{"compound": "Au3CuSb4", "space_group": "P2/m", "method": "PET-OMAD-S (machine-learned potential)", "ΘD (elastic) [K]": 165.2}
{"compound": "W2CrMoN4", "space_group": "P-3m1", "system": "SL with (m, n) = (1, 1)", "method": "MACE-MPA-0 (machine-learned potential)", "ΘD (elastic) [K]": 607.9}
{"compound": "HfScN2", "space_group": "P4/mmm", "system": "SL with (m, n) = (1, 1)", "method": "rev-vdW-DF2", "ΘD (elastic) [K]": 656.9}
{"compound": "CoPt2Ni", "space_group": "Pmmm", "method": "PET-OMat-S (machine-learned potential)", "ΘD (elastic) [K]": 341.6}
{"compound": "ordered Ga1.5Al0.5NSb", "space_group": "Cm", "method": "MACE-MPA-0 (machine-learned potential)", "ΘD (elastic) [K]": 217.3}
{"compound": "NaAgIn2Se4", "space_group": "I-4", "system": "SL with (m, n) = (1, 1)", "method": "PET-OMat-S+D3(BJ) (machine-learned potential)", "ΘD (elastic) [K]": 145.0}
{"compound": "Pb3CdSe4", "space_group": "C2/m", "method": "MACE-MPA-0 (machine-learned potential)", "ΘD (elastic) [K]": 168.1}
{"compound": "ordered KSn0.5Ge0.5Sb", "space_group": "P3m1", "system": "SL with (m, n) = (1, 1)", "method": "PET-OMAD-S (machine-learned potential)", "ΘD (elastic) [K]": 183.4}
{"compound": "Sr2BiTaO6", "space_group": "Amm2", "method": "MACE-MPA-0 (machine-learned potential)", "ΘD (elastic) [K]": 180.0}
{"compound": "ordered TaGe0.25Si1.75", "space_group": "Imm2", "method": "SevenNet-l3i5 (machine-learned potential)", "ΘD (elastic) [K]": 415.3}
{"compound": "In6PNAs4", "space_group": "Pmm2", "system": "SL with (m, n) = (1, 1)", "method": "PBEsol", "remark": "doubtful", "ΘD (elastic) [K]": 256.7}
{"compound": "Fe2NiPtB4", "space_group": "Pm", "system": "1 + 1 superlattice", "method": "PET-OMat-S (machine-learned potential)", "ΘD (elastic) [K]": 519.5}